Calculated properties

r²SCAN predicts that an O atom (bonded to 2 In and 1 Ga; 3.39 Å from the defect) at interstitial H (charge -1; as a hydroxyl; nearest metals In at 2.6 Å, In at 2.6 Å, Zn at 2.8 Å, In at 2.9 Å and Zn at 3.1 Å) in amorphous In-Ga-Zn oxide (In:Ga:Zn = 2:1:2) (remark: not checked against measurements; a learned potential made the glass; it may ionize in a larger cell; metals trap two of the electrons, and in HSE06 such forms are almost never as stable as charge +1; without the cell's charged background, about 0.2 eV higher per unit of positive charge; with the core hole its sign may differ) has an initial-state O 1s binding-energy shift (relative to its element's mean in the defect-free film) of -0.46 eV and an initial-state O 1s binding-energy shift (relative to the same atom without the defect) of -0.30 eV.
DD-PBE0 on HSE06 geometries gives a pair made of an aluminum vacancy and a scandium dopant on an aluminum site in AlN (aluminium nitride) (charge -1, spin 1, about Cs symmetry, nucleus: N with 3 Al at 1.87 to 1.89 Å, with the most spin, mean of 2 alike) an isotropic ¹⁴N hyperfine coupling a of 14.8 MHz, an axial ¹⁴N hyperfine coupling b (A∥ = a + 2b) of 18.3 MHz, a quadrupole coupling eQVzz/h of ¹⁴N of 5.34 MHz and a net spin on the atom (in its Voronoi cell) of 0.807 electrons.
r²SCAN predicts that an In atom (bonded to 6 O at 2.10 to 2.49 Å) in amorphous In-Ga oxide (In:Ga = 2:1) (defect-free, quenched sample 7) (remark: such values missed their lab check, which had only other elements; a learned potential made the glass) has a quadrupole coupling C_Q of ¹¹⁵In of 199 MHz and a field-gradient asymmetry η of 0.51.
RPBE predicts that θ-CuAl2(001)/WC-type TaN(0001) coincidence interface with Al and Ta terminations respectively, P on an Al site (solute coverage 1 atom per 1.08 nm², 3:15 coincidence cell, 15° rotation, TaN strained 0.1% and -3.7%) (remark: the same calculation in r2SCAN missed its lab check; an idealized interface, with no sites tried inside the TaN; may depend strongly on the coverage; the conductor would break within itself first; the fracture surfaces are metastable) has a Rice-Wang change in the work of separation per solute atom (negative if embrittling) (solute on the TaN fracture surface) of -2.06 eV.
HSE predicts that Mg on Zr's site next to interstitial H in monoclinic ZrO2 (space group P21/c) (charge 0, spin 1/2, about C1 symmetry, nucleus: O with 1 Mg at 2.12 Å and 3 Zr at 2.15 to 2.26 Å, 2.61 Å from the atom with the most spin) (remark: this charge is never the stable one) has an isotropic ¹⁷O hyperfine coupling a of -4.98 MHz, an axial ¹⁷O hyperfine coupling b (A∥ = a + 2b) of -5.20 MHz, a net spin on the atom (in its Voronoi cell) of 0.028 electrons, a net s spin on the atom (in its PAW sphere) of 0.001 electrons and a net p spin on the atom (in its PAW sphere) of 0.026 electrons.
r2SCAN on PBEsol geometries predicts that I randomly substituted for Ta in cubic Ta (elemental tantalum) (space group Im-3m) (c = 6.0/100 per lattice site) has a rough share of the projected density of states at the Fermi level (on Ta) of 99 % and a rough share of the projected density of states at the Fermi level (on I) of 1 %.
r²SCAN predicts that Sb on Ta's site in Ta2N (space group P-31m) has a Bader charge of Sb of -0.21 e, a magnetic moment of Sb of 0 μB, a relaxation volume of 5.8 Å³, a shortest Sb-N distance of 2.34 Å and a shortest Sb-Ta distance of 2.85 Å.
r2SCAN+rVV10 predicts that a single Ga adatom on Cl-terminated Si(111) (one Cl per surface Si atom) (remark: may depend on the cell and k-mesh) has a distance to the nearest Cl atom (at the easiest hop's saddle) of 2.59 Å, a height above the clean surface's outermost atom (at the easiest hop's saddle) of 1.51 Å and a magnitude of its Hirshfeld spin moment (at the easiest hop's saddle) of 0.00 μB.
TASK on r2SCAN geometries predicts that ZnTe:Sb (F-43m, N_Sb = 5.6×10²⁰ cm⁻³, 3.12% of Te sites) (periodic dopant array, charge state q = 0, cell fixed to the undoped r2SCAN+rVV10 lattice, no SOC) (remark: not checked against measurements) has an energy of the conduction valley at L relative to the band edge (undoped host) of 0.259 eV and a change on doping in the energy of the conduction valley at L relative to the band edge of -0.005 eV.
GGA-PBEsol predicts that P21/c HfO2 with 6.25% La on the cation sublattice, 1.56% compensating vacancies on the O sublattice and sequential dopant filling of adjacent (010) cation planes (indexed in the polar cell) (Hf30La2O63 supercell, zero stress) (remark: not checked against measurements) has a shortest edge of the pseudocubic cell of 5.124 Å, a middle edge of the pseudocubic cell of 5.209 Å and a longest edge of the pseudocubic cell of 5.284 Å.
binary-encounter-Bethe (BEB) theory on G0W0 levels//ωB97X-D3(BJ) gives gaseous PMe2Ph (name: dimethyl(phenyl)phosphine) (remark: not checked against measurements) an electron-impact ionization rate coefficient (Maxwellian electrons, kT = 2 eV) of 9.8e-16 m³/s, an electron-impact ionization rate coefficient (Maxwellian electrons, kT = 3 eV) of 6.7e-15 m³/s, an electron-impact ionization rate coefficient (Maxwellian electrons, kT = 5 eV) of 3.8e-14 m³/s and an electron-impact ionization rate coefficient (Maxwellian electrons, kT = 10 eV) of 1.8e-13 m³/s.
r2SCAN+rVV10 predicts that a lone He atom on free-standing graphene missing two adjacent carbon atoms (at the penetration transition state) has a widening of the opening (mean in-plane move of the nearest atoms away from the guest) of 0.08 Å.
RPBE//r2SCAN+rVV10 predicts that the etch step (*O)SiF3 + Cl2(g) → *OCl + SiClF3(g) (Cl2 breaking the last Si-O back bond; once the site has reacted with 2 HF) on α-cristobalite SiO2(101) at 4.9 NH2/nm² (1.63 nm² slab model) (remark: not checked against measurements; the surface is metastable, as it has a lower form) has an adsorption energy before reaction (negative if bound) of -0.13 eV, a reaction energy (from the separated reactants to the separated products) of 1.20 eV, a reaction energy (from the separated reactants to the adsorbed products, before desorption) of 1.51 eV and a desorption energy of the gaseous product of -0.31 eV.
LAK on r2SCAN+rVV10 geometries gives P-3m1 HfS2 doped with 1.7×10^21 cm^-3 N on S sites (5.56% substitution) (layered bulk, neutral dopants in a periodic supercell, undoped r2SCAN+rVV10 lattice parameters, without SOC) (remark: not checked against measurements) a Fermi level below the valence band edge (undoped host with as many holes in rigid bands) of 0.277 eV and a density of states at the Fermi level (undoped host with as many holes in rigid bands) of 1e+22 per eV per cm³.
HSE06 at r2SCAN's lattice predicts that C on P's site next to a vacancy of P in zinc-blende InP (space group F-43m) (charge +2, Cs symmetry, local vibrational mode: the 2nd highest of 3) has a harmonic wavenumber (64-site cell, one k-point) of 554 cm-1.
r2SCAN on HSE06 geometries predicts that a pair made of a nitrogen dopant on an oxygen site and an aluminum dopant on a zirconium site in ordered Hf0.5Zr0.5O2 (space group Pc) (polar orthorhombic phase, Hf and Zr in alternate (001) planes, charge +3, spin 1/2, on the O site with 1 Hf and 2 Zr at a mean 2.11 Å, about C1 symmetry, nucleus: O with 1 N at 1.35 Å and 2 Hf at 2.22 to 2.30 Å, 1.35 Å from the atom with the most spin) has a quadrupole coupling eQVzz/h of ¹⁷O of -13.0 MHz and a net spin on the atom (in its Voronoi cell) of 0.124 electrons.
BEEF-vdW on rev-vdW-DF2 geometries predicts that an ordered monolayer of the thiol C7H8S (R-SH → RS* + ½ H2, R = benzyl) on clean TiN(100) surface (Γ = 3.2 molecules nm⁻², 2/cell) (remark: not checked against measurements) has a reaction energy per molecule (from the uncoated surface and the gas, negative if favourable) of -1.25 eV and a work function of the uncoated surface of 3.14 eV.
r²SCAN predicts that ZrO2 (polar orthorhombic Pca2₁) doped with Er on 6.25% of the cation sublattice and charge-balanced by vacancies on 1.56% of O sites (biaxially strained (-2%) (001) film, single Zr30Er2O63 SQS, coherent polarization reversal, O-crossing path through Pbcm (cation planes traversed)) (remark: not checked against measurements) has a switching barrier of 131.3 meV per formula unit, an energy of the reversed state relative to the start, with the dopants left in place of 1.9 meV per formula unit and a spontaneous polarization (half the charge switched along c) of 66.2 μC/cm².
HSE gives an oxygen divacancy in zircon (ZrSiO4) (charge -3, spin 1/2, about C1 symmetry, nucleus: Si with 4 O at 1.59 to 1.64 Å, 3.21 Å from the atom with the most spin) (remark: the isotropic part lacks core polarization) a principal ²⁹Si hyperfine value (smallest in size) of -16.9 MHz, a principal ²⁹Si hyperfine value (middle in size) of -17.2 MHz and a principal ²⁹Si hyperfine value (largest in size) of -20.6 MHz.
r2SCAN ΔSCF on r2SCAN+rVV10 geometries predicts that a C atom (in C9H17HfN2; bonded to H, 2 C and Hf; one of 5 alike) of the adsorbed product of the step N-H* + HfCp(NMe2)3 → N-Hf(C5H5)(NMe2)2* + HNMe2 on β-Si3N4(0001) with 6.0 NH2 and 6.0 NH per nm² (coverage 0.67 per nm²) (remark: not checked against measurements; the product may have lower forms) has an initial-state part of the C 1s shift (relative to C bonded to H, 2 C and Hf in gaseous HfCp(NMe2)3) of -0.17 eV.
LDA on r2SCAN+rVV10 geometries gives the 6-cation-layer free-standing (0001) slab of hexagonal wurtzite ZnO (P63mc) (2×2 lateral cell of 36 Å², positive face decorated with NH2⁻ and negative face with H⁺, 1 per face per cell) (remark: not checked against measurements; unsure, as the film's gap is nearly or fully closed in r2SCAN+rVV10; sensitive to the arrangement of H) a vacuum level at the polarization's positive face minus that at its negative face of -3.36 eV.
RPBE on rescaled PBEsol geometries predicts that cobalt as a solute on the (0001) face of hexagonal Ru (elemental ruthenium) (space group P6_3/mmc) ((01-19) vicinal slab, no reconstruction, alternating A/B steps, avg. terrace width 10.5 Å, step type: B (close-packed, triangular microfacet), coverage: 1 Co per 8.1 Å of step, adatom site: terrace hcp) has a magnetic moment of Co of 1.7 μB.
DD-RSH-CAM predicts that a rhodium dopant on a germanium site in α-quartz germanium(IV) oxide (remark: less sure for a partly filled d or f shell; the host's gap may be too wide) has a transition level above valence band (+1/0) of 3.40 eV, a transition level below conduction band (+1/0) of 4.97 eV, a transition level above valence band (0/-1) of 4.88 eV, a transition level below conduction band (0/-1) of 3.49 eV, a transition level above valence band (-1/-2) of 7.47 eV and a transition level below conduction band (-1/-2) of 0.90 eV.
r2SCAN + one-dimensional multiphonon theory with HSE06 coupling predicts that a pair made of a tin dopant on a gallium site and a manganese dopant on a gallium site in GaN (gallium mononitride) (spin-polarized, total moment 3 μB at charge state +2 and 4 μB at charge state +1) (remark: the pair isn't bound at some charges; such values missed their lab check badly, and real capture can be far faster) has a direct multiphonon capture cross-section at 300 K (hole capture at charge +1) of 1e-16 cm².